Q: What does r²SCAN give for Li3TlTiSe4 (space group R3m)?
A: The volume per atom is 27.1 Å3/atom.

Task: estimate the r²SCAN result for Nb₂BN (space group Cmcm).
Answer: volume per atom 11.0 Å3/atom

Q: What does r2SCAN+rVV10 give for Cs₃AuCN₂ (space group Pmmm)?
A: The volume per atom is 29.9 Å3/atom.

Q: What does r2SCAN+rVV10 give for Cs3Sb2I6Cl3 (space group P3m1)?
A: The volume per atom is 42.3 Å3/atom.

Q: What does r²SCAN give for LuZrRh2 (space group Fm-3m)?
A: The volume per atom is 18.1 Å3/atom.

Q: What does r²SCAN give for Cs₂AgPdCl₅ (space group P4/mmm)?
A: The volume per atom is 30.0 Å3/atom.

Q: What does HSE06+D3 give for CsPdBr₃ (space group Pm3̄m)?
A: The volume per atom is 27.8 Å3/atom.

Q: What does r²SCAN give for MgNb₂O₄ (space group Imm2)?
A: The volume per atom is 11.1 Å3/atom.